Relaxed structures from a DFT study of the Sb vacancy at the Al core of the 30° Shockley partial in AlSb (F-43m)

They can include metastable forms and reference structures, such as a clean host or a free molecule. Learned potentials proposed many of the starting structures, and made any amorphous part.

The defect in the dipole's cell (Al288Sb287, charge -1), relaxed in r2SCAN:
575
Lattice="23.3494 -21.4254 1.0394 22.1577 21.4254 -0.9375 0 0 17.4789" pbc="T T T"
Sb 13.603 10.263 -0.376
Al 31.293 11.144 -0.352
Sb 28.796 10.212 -0.255
Al 16.147 11.144 -0.25
Sb 18.737 6.687 -0.201
Sb 26.327 6.656 -0.181
Al 28.845 7.534 -0.248
Al 21.271 7.561 -0.172
Sb 21.231 10.237 -0.188
Al 23.759 11.116 -0.191
Sb 16.163 13.826 -0.221
Sb 23.751 13.794 -0.154
Al 18.705 14.703 -0.156
Al 26.271 14.68 -0.191
Sb 23.907 3.101 -0.078
Al 18.817 4.014 -0.127
Al 26.431 3.98 -0.102
Sb 18.763 17.38 -0.068
Sb 26.291 17.358 -0.107
Al 21.305 18.278 -0.047
Sb 14.127 -0.483 0.142
Sb 21.545 -0.443 0.081
Al 24.076 0.429 0.079
Al 16.588 0.461 0.059
Al 21.667 -3.115 0.2
Sb 29.492 -0.37 0.163
Al 32.199 0.615 0.242
Sb 26.798 -3.974 0.251
Al 14.146 -3.165 0.299
Al 29.339 -3.051 0.329
Sb 31.9 -7.545 0.457
Al 11.684 -6.864 0.489
Sb 11.713 -4.233 0.501
Sb 9.133 -7.626 0.626
Al 34.368 -6.448 0.634
Sb 34.291 -3.682 0.679
Al 6.636 -3.154 0.762
Al 36.921 -2.994 0.931
Sb 6.686 -0.459 0.924
Al 4.232 0.481 1.034
Sb 44.858 -0.465 1.152
Al 42.349 0.442 1.21
Sb 36.879 -0.321 1.295
Sb 4.599 3.138 1.313
Al 7.17 4.01 1.393
Sb 7.232 6.69 1.5
Al 37.548 4.059 1.566
Sb 37.601 6.729 1.622
Al 9.785 7.551 1.713
Sb 12.444 3.076 1.832
Sb 35.042 3.237 1.758
Al 32.58 7.636 1.773
Sb 32.565 10.295 1.811
Al 12.331 11.196 1.779
Sb 30.113 6.642 1.923
Sb 14.912 6.689 1.881
Sb 17.425 10.253 1.946
Al 27.538 11.1 1.94
Sb 10.434 -0.666 1.992
Al 30.236 3.949 1.991
Al 14.975 4.01 1.963
Sb 22.538 6.668 2.021
Al 25.064 7.545 2.004
Al 17.451 7.574 1.97
Sb 25.017 10.221 1.99
Al 19.961 11.132 1.994
Sb 19.967 13.809 2.03
Sb 27.52 13.775 1.976
Al 22.498 14.694 2.042
Sb 20.095 3.116 2.08
Sb 27.71 3.081 2.072
Al 22.624 3.993 2.089
Sb 22.545 17.372 2.13
Al 25.07 18.275 2.106
Al 27.97 0.4 2.233
Al 34.265 0.646 2.158
Al 22.904 -17.394 2.342
Sb 25.411 -0.45 2.25
Sb 17.756 -0.443 2.303
Al 12.823 0.449 2.258
Al 20.273 0.448 2.259
Sb 20.385 -18.302 2.37
Sb 22.981 -14.717 2.431
Al 25.509 -13.823 2.449
Sb 22.949 -4.007 2.391
Al 17.887 -3.117 2.411
Al 25.478 -3.122 2.408
Al 17.953 -13.811 2.484
Sb 17.971 -11.136 2.52
Sb 25.542 -11.145 2.487
Al 28.075 -10.252 2.544
Al 20.488 -10.246 2.479
Sb 20.476 -7.571 2.468
Sb 28.077 -7.575 2.526
Al 15.423 -6.7 2.545
Al 22.998 -6.681 2.459
Sb 15.383 -4.024 2.499
Sb 30.578 -4.007 2.542
Al 30.612 -6.675 2.621
Al 10.397 -3.282 2.613
Sb 33.16 -11.177 2.71
Al 12.934 -10.282 2.657
Sb 12.922 -7.618 2.7
Sb 35.688 -7.529 2.772
Al 7.87 -6.758 2.829
Sb 7.881 -4.093 2.896
Al 32.921 -2.665 2.928
Al 38.235 -6.667 2.984
Al 8.153 0.457 2.995
Sb 38.275 -3.987 3.057
Al 40.838 -3.134 3.154
Sb 3.056 -0.465 3.227
Sb 41.009 -0.453 3.336
Al 0.556 0.451 3.284
Al 38.482 0.437 3.369
Sb 8.498 3.082 3.563
Sb 38.781 3.113 3.703
Al 36.35 7.598 3.826
Al 11.079 3.912 3.949
Al 33.781 4.165 3.909
Sb 11.073 6.616 3.928
Sb 31.504 2.773 4.035
Sb 33.814 6.807 3.952
Al 13.608 7.562 4.042
Sb 13.603 10.259 3.989
Al 31.307 11.137 4.021
Al 32.042 -0.279 4.085
Al 28.856 7.537 4.106
Sb 28.803 10.217 4.113
Al 16.142 11.152 4.117
Sb 16.152 13.839 4.14
Sb 16.266 3.117 4.19
Al 18.806 4.002 4.245
Al 26.426 3.973 4.234
Sb 18.729 6.678 4.169
Sb 26.336 6.653 4.181
Al 21.264 7.558 4.198
Sb 21.23 10.235 4.18
Al 23.758 11.119 4.179
Sb 23.761 13.798 4.215
Al 18.695 14.71 4.214
Al 26.284 14.688 4.178
Sb 23.904 3.101 4.28
Sb 18.743 17.388 4.301
Sb 26.333 17.371 4.259
Al 21.282 18.28 4.323
Sb 21.58 -0.45 4.43
Sb 29.272 -0.491 4.413
Al 24.1 0.429 4.408
Sb 24.148 -18.296 4.522
Al 26.687 -17.391 4.545
Al 16.426 0.453 4.455
Al 19.125 -17.4 4.565
Sb 26.769 -14.715 4.638
Al 21.715 -13.826 4.622
Sb 19.159 -4.014 4.592
Sb 26.717 -4.04 4.627
Al 21.675 -3.123 4.565
Sb 13.89 -0.465 4.567
Sb 19.197 -14.721 4.652
Al 29.31 -13.829 4.715
Sb 21.74 -11.149 4.662
Sb 29.35 -11.148 4.742
Al 16.711 -10.258 4.716
Al 24.265 -10.261 4.668
Sb 16.697 -7.585 4.713
Sb 24.253 -7.587 4.655
Al 19.21 -6.689 4.654
Al 26.783 -6.707 4.696
Al 14.101 -3.136 4.674
Al 29.236 -3.147 4.667
Sb 14.206 -11.168 4.806
Sb 31.905 -7.572 4.829
Al 31.891 -10.259 4.873
Al 11.623 -6.694 4.868
Al 34.437 -6.63 4.945
Sb 11.59 -3.994 4.887
Sb 34.466 -3.945 4.87
Sb 9.127 -7.618 5
Al 34.807 0.675 4.969
Al 6.7 -3.159 5.128
Sb 6.962 -0.474 5.236
Al 37.015 -3.084 5.255
Al 4.426 0.45 5.365
Sb 44.749 -0.458 5.528
Sb 37.208 -0.415 5.546
Al 42.23 0.448 5.577
Sb 4.628 3.122 5.672
Al 7.187 3.999 5.744
Al 37.542 4.053 5.895
Sb 7.242 6.68 5.858
Sb 35.052 3.17 6.003
Sb 37.599 6.721 5.991
Al 9.79 7.544 6.078
Sb 12.405 3.05 6.227
Al 30.234 3.843 6.193
Sb 30.122 6.564 6.243
Al 32.576 7.603 6.169
Sb 32.561 10.267 6.192
Al 12.341 11.168 6.161
Al 14.954 3.985 6.344
Sb 14.899 6.67 6.258
Al 17.442 7.564 6.339
Sb 17.419 10.245 6.309
Al 27.536 11.094 6.307
Sb 20.101 3.115 6.446
Sb 27.691 3.062 6.412
Sb 22.539 6.666 6.387
Al 25.065 7.539 6.363
Sb 25.015 10.216 6.358
Al 19.957 11.127 6.361
Sb 19.967 13.806 6.391
Sb 27.513 13.769 6.352
Al 22.498 14.695 6.405
Al 27.895 0.388 6.543
Al 22.628 3.991 6.453
Sb 22.549 17.374 6.485
Al 25.074 18.281 6.458
Sb 25.356 -0.47 6.611
Sb 33.011 -0.508 6.619
Sb 17.782 -0.45 6.606
Al 20.292 0.445 6.589
Sb 20.356 -18.303 6.739
Al 22.883 -17.398 6.714
Sb 22.969 -14.721 6.801
Al 25.498 -13.824 6.821
Sb 20.464 -7.579 6.845
Al 22.986 -6.693 6.834
Sb 15.384 -4.036 6.84
Sb 22.925 -4.019 6.771
Al 17.887 -3.124 6.765
Al 25.448 -3.139 6.785
Al 12.677 0.432 6.812
Al 17.951 -13.818 6.851
Sb 17.964 -11.143 6.894
Sb 25.536 -11.148 6.857
Al 20.481 -10.254 6.852
Al 28.072 -10.262 6.917
Sb 28.075 -7.587 6.894
Al 15.424 -6.712 6.899
Sb 30.602 -4.014 6.884
Al 12.928 -10.301 6.99
Sb 12.922 -7.635 6.993
Al 30.61 -6.685 6.989
Al 33.168 -3.127 7.02
Sb 33.163 -11.188 7.08
Sb 35.703 -7.567 7.163
Al 7.863 -6.769 7.209
Al 10.371 -3.277 7.19
Sb 7.859 -4.106 7.304
Al 38.24 -6.676 7.366
Sb 38.281 -3.99 7.46
Al 40.836 -3.124 7.538
Sb 3.089 -0.456 7.512
Al 0.58 0.453 7.584
Al 7.997 0.483 7.552
Sb 10.371 -0.66 7.808
Sb 40.939 -0.439 7.754
Al 38.401 0.487 7.835
Sb 8.459 3.111 7.955
Sb 38.737 3.149 8.081
Al 36.349 7.604 8.196
Al 11.056 3.926 8.334
Al 33.863 3.998 8.264
Sb 11.063 6.624 8.305
Sb 33.852 6.686 8.307
Al 28.859 7.488 8.44
Al 13.605 7.556 8.42
Sb 13.607 10.248 8.372
Al 31.294 11.126 8.385
Sb 31.388 3.091 8.484
Sb 26.331 6.64 8.543
Sb 18.735 6.687 8.539
Sb 28.803 10.178 8.463
Al 16.148 11.141 8.487
Al 23.755 11.115 8.547
Sb 16.167 13.824 8.51
Al 26.265 14.682 8.547
Sb 16.288 3.12 8.561
Sb 23.904 3.094 8.647
Al 18.819 4.012 8.613
Al 26.43 3.964 8.598
Al 21.27 7.56 8.567
Sb 21.226 10.237 8.551
Sb 23.744 13.794 8.586
Al 18.707 14.706 8.58
Sb 26.285 17.36 8.633
Al 31.582 0.434 8.652
Sb 18.767 17.384 8.664
Al 21.306 18.282 8.689
Sb 21.536 -0.451 8.809
Sb 29.09 -0.484 8.79
Al 24.064 0.422 8.782
Al 16.594 0.462 8.803
Sb 24.155 -18.297 8.879
Al 19.104 -17.402 8.938
Al 26.694 -17.396 8.899
Al 21.655 -3.124 8.941
Sb 14.132 -0.484 8.884
Sb 19.192 -14.722 9.023
Sb 26.772 -14.72 8.998
Al 21.712 -13.828 8.994
Sb 21.743 -11.15 9.032
Al 24.267 -10.26 9.039
Sb 24.259 -7.585 9.024
Al 19.194 -6.687 9.027
Sb 19.138 -4.011 8.966
Sb 26.745 -4.028 8.984
Al 14.146 -3.168 9.039
Al 29.283 -3.147 9.027
Al 29.316 -13.843 9.078
Sb 29.351 -11.161 9.111
Al 16.699 -10.258 9.088
Sb 16.678 -7.583 9.087
Al 26.789 -6.701 9.061
Sb 14.184 -11.146 9.177
Al 31.892 -10.269 9.242
Sb 31.905 -7.58 9.199
Al 11.683 -6.87 9.228
Sb 11.713 -4.238 9.241
Al 34.442 -6.652 9.33
Sb 34.472 -3.965 9.274
Sb 9.133 -7.64 9.366
Al 6.631 -3.152 9.502
Al 37.019 -3.071 9.664
Sb 6.679 -0.458 9.662
Al 4.222 0.48 9.77
Sb 44.842 -0.458 9.87
Al 42.329 0.448 9.91
Sb 37.165 -0.403 10.053
Sb 4.595 3.137 10.052
Al 7.167 4.007 10.134
Sb 7.23 6.686 10.242
Al 37.558 4.078 10.315
Sb 37.611 6.741 10.366
Sb 35.058 3.247 10.493
Al 9.783 7.545 10.457
Al 32.597 7.597 10.501
Sb 32.57 10.265 10.542
Al 12.339 11.167 10.54
Sb 12.446 3.076 10.574
Sb 14.91 6.694 10.634
Sb 30.105 6.66 10.647
Sb 10.433 -0.666 10.733
Al 14.976 4.013 10.709
Al 30.176 3.982 10.701
Al 25.072 7.534 10.735
Al 17.451 7.576 10.711
Sb 25.019 10.213 10.723
Sb 17.421 10.256 10.689
Al 19.958 11.134 10.735
Al 27.541 11.087 10.658
Sb 27.52 13.766 10.705
Sb 20.104 3.114 10.82
Sb 27.672 3.09 10.809
Al 22.635 3.986 10.827
Sb 22.544 6.662 10.757
Sb 19.96 13.813 10.773
Al 22.492 14.697 10.782
Al 25.063 18.277 10.847
Sb 32.737 -0.467 10.905
Sb 22.535 17.376 10.873
Sb 25.328 -0.465 10.995
Sb 17.772 -0.442 11.046
Al 12.824 0.448 10.999
Al 20.295 0.446 11.007
Al 27.84 0.42 10.974
Sb 20.369 -18.299 11.098
Al 22.893 -17.397 11.076
Sb 22.94 -4.014 11.133
Sb 22.977 -14.72 11.168
Al 17.961 -13.807 11.225
Al 25.506 -13.828 11.188
Sb 25.538 -11.151 11.226
Al 20.488 -10.248 11.219
Sb 20.47 -7.574 11.208
Al 22.992 -6.687 11.2
Sb 15.384 -4.026 11.239
Al 17.889 -3.117 11.154
Al 25.467 -3.135 11.15
Sb 17.972 -11.134 11.26
Al 28.071 -10.264 11.283
Sb 28.069 -7.588 11.262
Al 15.422 -6.704 11.284
Sb 30.565 -4.022 11.266
Al 35.052 0.719 11.347
Al 12.933 -10.291 11.395
Sb 12.922 -7.625 11.438
Al 30.604 -6.695 11.357
Al 10.395 -3.283 11.351
Al 33.088 -3.083 11.359
Sb 33.16 -11.186 11.456
Sb 35.709 -7.568 11.548
Al 7.868 -6.76 11.562
Sb 7.879 -4.093 11.632
Al 38.255 -6.699 11.735
Al 8.149 0.457 11.734
Sb 38.311 -4.022 11.824
Al 40.868 -3.143 11.906
Sb 3.042 -0.462 11.962
Al 0.538 0.454 12.017
Sb 41.134 -0.473 12.103
Al 38.642 0.41 12.179
Sb 8.498 3.081 12.303
Sb 38.788 3.108 12.449
Al 36.367 7.615 12.574
Al 11.079 3.913 12.69
Al 33.879 4.178 12.702
Sb 11.073 6.617 12.672
Sb 33.833 6.819 12.701
Al 31.311 11.138 12.745
Al 13.604 7.572 12.798
Al 28.847 7.558 12.841
Sb 28.802 10.232 12.843
Sb 13.595 10.274 12.765
Sb 16.272 3.118 12.931
Sb 31.441 3.108 12.88
Sb 18.734 6.679 12.908
Sb 26.337 6.655 12.925
Al 21.27 7.556 12.936
Sb 21.233 10.234 12.917
Al 16.142 11.149 12.868
Al 23.762 11.116 12.914
Sb 16.148 13.833 12.907
Al 26.285 14.682 12.911
Sb 23.908 3.101 13.031
Al 18.813 4.002 12.986
Al 26.425 3.976 13.001
Sb 23.76 13.797 12.95
Al 18.692 14.706 12.966
Sb 26.331 17.367 12.995
Al 31.564 0.422 13.138
Sb 18.737 17.383 13.068
Al 21.278 18.279 13.076
Sb 29.066 -0.458 13.212
Sb 21.601 -0.445 13.195
Al 24.128 0.434 13.205
Al 16.433 0.453 13.194
Sb 24.141 -18.294 13.258
Al 19.129 -17.399 13.308
Al 26.681 -17.39 13.283
Sb 19.167 -4.009 13.334
Al 21.684 -3.118 13.313
Sb 13.896 -0.463 13.305
Sb 19.207 -14.718 13.393
Sb 26.768 -14.713 13.378
Al 21.723 -13.822 13.363
Sb 21.747 -11.143 13.402
Al 24.272 -10.252 13.408
Sb 24.262 -7.576 13.394
Al 19.216 -6.682 13.396
Al 26.792 -6.691 13.433
Sb 26.745 -4.018 13.361
Al 14.103 -3.135 13.412
Al 29.276 -3.122 13.421
Al 29.31 -13.825 13.456
Sb 14.216 -11.153 13.548
Sb 29.352 -11.142 13.483
Al 16.721 -10.248 13.458
Sb 16.703 -7.577 13.454
Al 31.892 -10.247 13.613
Sb 31.91 -7.555 13.569
Al 11.625 -6.691 13.603
Sb 11.591 -3.992 13.623
Sb 34.459 -3.893 13.62
Sb 9.129 -7.617 13.73
Al 34.439 -6.595 13.69
Al 6.698 -3.158 13.864
Al 37.046 -3.095 14.009
Sb 6.954 -0.473 13.973
Al 35.123 0.717 13.96
Al 4.418 0.452 14.103
Sb 44.779 -0.462 14.291
Sb 37.445 -0.47 14.395
Al 42.271 0.448 14.366
Sb 4.626 3.125 14.41
Al 7.186 4.003 14.483
Sb 7.243 6.687 14.598
Al 37.598 4.088 14.66
Sb 37.632 6.752 14.737
Sb 35.115 3.252 14.842
Al 9.791 7.555 14.818
Al 32.583 7.649 14.906
Sb 32.566 10.305 14.926
Al 12.318 11.236 14.923
Sb 12.406 3.051 14.965
Sb 14.902 6.669 15
Sb 30.102 6.689 15.022
Al 27.537 11.097 15.047
Al 14.955 3.984 15.083
Al 30.185 4.013 15.052
Sb 22.542 6.668 15.128
Al 25.068 7.544 15.11
Al 17.445 7.563 15.079
Sb 17.424 10.243 15.055
Sb 25.017 10.219 15.096
Al 19.962 11.124 15.102
Sb 19.971 13.802 15.137
Sb 27.515 13.771 15.088
Al 22.501 14.692 15.146
Sb 20.105 3.117 15.189
Sb 27.694 3.095 15.197
Al 22.633 3.993 15.204
Sb 22.553 17.37 15.23
Al 25.078 18.278 15.199
Sb 17.788 -0.447 15.347
Sb 33.019 -0.331 15.296
Al 20.297 0.448 15.341
Sb 25.425 -0.438 15.426
Sb 20.364 -18.298 15.485
Al 22.889 -17.393 15.457
Sb 22.976 -14.714 15.543
Sb 22.956 -3.998 15.512
Al 17.892 -3.119 15.505
Al 25.485 -3.112 15.536
Al 12.675 0.431 15.548
Al 27.986 0.433 15.478
Al 17.977 -13.795 15.593
Al 25.504 -13.813 15.562
Sb 17.982 -11.122 15.636
Sb 25.545 -11.135 15.597
Al 20.498 -10.237 15.593
Sb 20.481 -7.562 15.585
Sb 28.086 -7.562 15.632
Al 15.43 -6.702 15.639
Al 23.004 -6.674 15.576
Sb 15.388 -4.028 15.579
Sb 30.605 -3.965 15.639
Al 12.938 -10.281 15.73
Al 28.079 -10.242 15.657
Sb 12.927 -7.619 15.732
Al 30.618 -6.646 15.724
Al 33.128 -2.977 15.744
Sb 33.161 -11.172 15.822
Al 7.865 -6.768 15.942
Al 10.371 -3.276 15.927
Sb 35.655 -7.47 15.958
Sb 7.859 -4.106 16.039
Al 38.224 -6.668 16.128
Sb 38.239 -3.99 16.247
Al 40.81 -3.126 16.302
Sb 3.1 -0.459 16.259
Al 0.596 0.454 16.343
Al 7.995 0.484 16.289
Sb 10.37 -0.658 16.544
Sb 40.983 -0.448 16.552
Al 38.445 0.46 16.698
Sb 8.459 3.113 16.692
Sb 38.769 3.136 16.837
Al 36.374 7.646 16.936
Sb 11.063 6.628 17.041
Al 11.055 3.928 17.07
Al 33.881 4.141 17.055
Sb 33.864 6.796 17.055
Sb 31.44 3.162 17.227
Al 13.602 7.567 17.153
Sb 16.288 3.118 17.297
Sb 24.161 -18.294 17.622
Al 26.699 -17.39 17.64
Al 19.125 -17.397 17.692
Sb 26.777 -14.712 17.738
Al 21.722 -13.817 17.737
Sb 19.149 -4.002 17.704
Sb 19.204 -14.715 17.768
Al 29.32 -13.83 17.818
Sb 21.756 -11.136 17.773
Al 16.715 -10.238 17.827
Al 24.281 -10.238 17.78
Sb 16.689 -7.566 17.827
Sb 24.286 -7.558 17.764
Al 19.205 -6.676 17.766
Al 26.818 -6.656 17.804
Sb 14.2 -11.113 17.917
Sb 29.357 -11.144 17.85
Al 31.896 -10.241 17.98
